Simulation summary

According to DFT (r2SCAN), Mo4AlSiN2 in P-6m2 (on the lattice of Ti4AlSiN2) has a mean distance to the closest neighbouring atom of 2.268 Å and a mean bond length between the Mo site and its 3 nearest neighbours of 2.145 Å. At the DFT (r2SCAN) level, orthorhombic La₂NiSi₃ in Pmm2 (keeping the Sr₂NiSi₃ lattice) shows a mean distance to the closest neighbouring atom of 2.615 Å and a mean bond length between the La site and its 12 nearest neighbours of 3.317 Å. According to DFT (r2SCAN), 15R-ZnS ((0001) plane strained biaxially by +1.6%, remaining dimensions unchanged) has a mean distance to the closest neighbouring atom of 2.354 Å, a distance from sulfur to the closest atom in its first coordination shell of 2.350 Å and a maximum distance from S to its first-shell neighbors of 2.362 Å. At the r2SCAN+D3(BJ) level, trigonal Pt₃TeSSe₄ in P3m1 ((0001) plane strained biaxially by +2%, remaining dimensions unchanged) shows a mean distance to the closest neighbouring atom of 2.540 Å, a distance from sulfur to the closest atom in its first coordination shell of 2.501 Å and a maximum distance from S to its first-shell neighbors of 2.501 Å. According to DFT (r2SCAN), NbCrN in P4/nmm (+4.5% shear strain between [100] and [001]) has a mean distance to the closest neighbouring atom of 2.072 Å, a distance from chromium to the closest atom in its first coordination shell of 2.036 Å and a maximum distance from Cr to its first-shell neighbors of 2.036 Å. According to DFT-PBEsol, WNi2 in Immm (on the lattice of WPt2) has a mean distance to the closest neighbouring atom of 2.722 Å and a mean bond length between the Ni site and its 12 nearest neighbours of 2.769 Å. According to DFT (r2SCAN), rhombohedral Sr₂CuO₂Cl in R3̄m (keeping the Sr₂CuO₂Br lattice) has a mean distance to the closest neighbouring atom of 2.258 Å and a mean bond length between the Cl site and its 6 nearest neighbours of 3.227 Å. At the DFT (r2SCAN) level, trigonal ordered In₀.₂₅Ga₀.₇₅P₀.₂₅Sb₀.₇₅ in P3m1 (uniaxial ε_[11̄00] = -3%, ε⊥ = 0) shows a mean distance to the closest neighbouring atom of 2.567 Å, a distance from antimony to the closest atom in its first coordination shell of 2.596 Å and a maximum distance from Sb to its first-shell neighbors of 2.726 Å. At the DFT (r2SCAN) level, orthorhombic Mn₂GeSe₄ in Cmmm (keeping the Mn₂SnSe₄ lattice) shows a mean distance to the closest neighbouring atom of 2.632 Å and a mean bond length between the Ge site and its 6 nearest neighbours of 2.610 Å. At the DFT (r2SCAN) level, hexagonal Mo₄InC₂As in P6̄m2 (keeping the V₄InC₂As lattice) shows a mean distance to the closest neighbouring atom of 2.218 Å and a mean bond length between the Mo site and its 3 nearest neighbours of 2.074 Å. According to DFT (r2SCAN), VTaNbC3 in P-3m1 (on the lattice of TiTaNbC3) has a mean distance to the closest neighbouring atom of 2.196 Å and a mean bond length between the V site and its 6 nearest neighbours of 2.167 Å. At the DFT-PBEsol level, tetragonal La₆MnZnN₂ in I4/mmm ((110) plane strained biaxially by +2.4%, remaining dimensions unchanged) shows a mean distance to the closest neighbouring atom of 2.619 Å, a distance from zinc to the closest atom in its first coordination shell of 3.227 Å and a maximum distance from Zn to its first-shell neighbors of 3.227 Å. At the hybrid DFT (HSE06) level, monoclinic PbNb₂O₆ in C2/m ((001) plane strained biaxially by +3%, remaining dimensions unchanged) shows a mean distance to the closest neighbouring atom of 1.951 Å, a distance from lead to the closest atom in its first coordination shell of 2.580 Å and a maximum distance from Pb to its first-shell neighbors of 2.608 Å. According to hybrid DFT (HSE06), monoclinic Cs₂Ga₂As₂O in C2/m (shear strain of +2.25% between the [100] and [010] directions) has a mean distance to the closest neighbouring atom of 2.443 Å, a distance from gallium to the closest atom in its first coordination shell of 1.872 Å and a maximum distance from Ga to its first-shell neighbors of 1.872 Å. According to hybrid DFT (HSE06), ZnGaAlSeTe3 in P1 (on the lattice of ZnInAlSeTe3) has a mean distance to the closest neighbouring atom of 2.551 Å and a mean bond length between the Ga site and its 4 nearest neighbours of 2.615 Å. At the DFT (r2SCAN) level, rhombohedral CaYIrRh₃ in R3m (shear strain of +2.4% between the [0001] and [11̄00] directions) shows a mean distance to the closest neighbouring atom of 2.784 Å, a distance from iridium to the closest atom in its first coordination shell of 2.618 Å and a maximum distance from Ir to its first-shell neighbors of 2.664 Å.